Calculated properties

LDA run on Ge₃SiS₈ (R-3m, No. 166) finished: ρ_calc = 3.821 g cm⁻³, avg. NN distance r_NN = 2.341 Å, unit cell dimension a = 6.812 Å, lattice parameter c = 16.30 Å, Ge-site bond length averaged over the 6 nearest neighbours = 2.393 Å
HSE03 run on Bi₅SbS₉, 2D form, +1% biaxial strain in its plane finished: calculated direct band gap = 1.426 eV
AM05 run on ScAuGa (P6₃mc, No. 186), -1.6% biaxial strain in the (0001) plane finished: density of states N(E) averaged over approximately E_F ± 0.2 eV = 0.681 states/eV per atom
PBE run on MoSb (P-6m2) finished: (ρλ)_avg over directions = 15.08 10⁻¹⁶ Ω m², in-plane ρλ product = 15.47 10⁻¹⁶ Ω m², ρ_0λ along c = 14.36 10⁻¹⁶ Ω m², Poisson's ratio (Hill) = 0.278, longitudinal acoustic velocity (polycrystalline average) = 5.138 km s⁻¹, aggregate shear-wave velocity V_S = 2.848 km s⁻¹
rigid-ion Morse (force field) run on MgZnGe₂O₆ (R3, No. 146), -2% biaxial strain in the (0001) plane finished: E_strain = 12.26 meV/atom, average in-plane stress (tensile positive) = -10.26 GPa
PBEsol run on zirconium titanate (Cmmm, No. 65), +0.5% biaxial strain in the (001) plane finished: unit cell dimension a = 6.667 Å, cell length b = 6.734 Å, lattice parameter c = 3.094 Å, ρ_calc = 4.855 g cm⁻³, avg. NN distance r_NN = 1.991 Å, shortest Ti–neighbor distance in the first coordination shell = 1.966 Å; vs measured: unstrained ZrTiO4 (orthorhombic, Pbcn): density 5.15 g/cm³ (theoretical density from unit cell)
PBE run on Cd4Ca4As3PCl4 (P-6m2), +1% biaxial strain in the (0001) plane finished: strain perpendicular to the (0001) plane = -0.241 %
PBEsol run on Ag₂CuSn (Pmm2, No. 25), +1% uniaxial strain along [010] finished: largest Cu–ligand distance in the first coordination shell = 2.975 Å, average transverse strain = -0.365 %